First-principles data

Pb4Th5 in P6_3/mcm; DFT (r2SCAN); CIELAB lightness L*: 79; redness (a*): -3; CIELAB b*: 4; chroma (C*ab): 5